DFT results

| formula | space group | case | theory | result |
|---|---|---|---|---|
| ordered Mg0.5Zn0.5O | P3m1 | N_O | the study of a defect (r2SCAN, against HSE06's band edges) | defect's formation energy in mid-gap, under the growth that favours it 2.61 eV |
| β-trisilicon tetranitride | - | Na_i | the study of a defect (r2SCAN, against HSE06's band edges) | defect's formation energy in mid-gap, under the growth that favours it 0.76 eV; interstitial's formation energy in mid-gap, from its element 0.19 eV |
| AgCuGa2O4 | P-6m2 | O_i | the study of a defect (r2SCAN, against HSE06's band edges) | defect's formation energy in mid-gap, under the growth that favours it 1.23 eV; interstitial's formation energy in mid-gap, from its element 0.13 eV |
| ordered Sb2Se1.5S1.5 | Pmc21 | H_i | the study of a defect (r2SCAN+rVV10, against HSE06's band edges) | defect's formation energy in mid-gap, under the growth that favours it 0.76 eV |